First-principles data

At the revPBE level, ordered Sn0.5SiGe1.5N4 (Pm) (remark: doubtful: it includes the strain energy of another functional's geometry) shows an enthalpy of formation of 0.0 eV per atom.
At the PET-OMAD-S+D3(BJ) (machine-learned potential) level, LaYCl6 (P-6) shows an enthalpy of formation of -2.3 eV per atom.
At the PBEsol level, Ta5VN6 (P-6) shows an enthalpy of formation of -1.3 eV per atom.
At the PBEsol level, ordered PbS0.5Se0.5 (R-3m) (remark: doubtful: it includes the strain energy of another functional's geometry) shows an enthalpy of formation of -0.5 eV per atom.